formula, space group, system, theory, remark, result
r-BN, R3m, at 4.5 GPa, HSE06, doubtful, hole mass (harmonic mean over directions) 0.851 m_e
NiPtO4, P-3m1, -, TM, doubtful: the gap is so narrow that the bands may be inverted, hole mass (harmonic mean over directions) 2.489 m_e
Ne, Fm-3m, -, MN15-L, doubtful, hole mass (harmonic mean over directions) 5.136 m_e
RbCrS2O8, P-3, -, r2SCAN, doubtful, hole mass (harmonic mean over directions) 7.769 m_e
C6H14N2Te10, P-1, -1.6% strain applied along the [100] axis, rVV10, -, "hole mass (harmonic mean over directions) 0.778 m_e; energy relative to the unstrained cell 0.246 meV/atom; uniaxial stress, positive in tension -0.220 GPa"
C6H8F4Hg2N2, P-1, -, r2SCAN+D4, doubtful, hole mass (harmonic mean over directions) 1.803 m_e
C6ClI2N3O6, C2, -, N12, doubtful, hole mass (harmonic mean over directions) 3.136 m_e
Hf3ZrS7Se, P3m1, -, r2SCAN+D3(BJ), -, hole mass (harmonic mean over directions) 0.333 m_e; median energy of the optical transitions 4.708 eV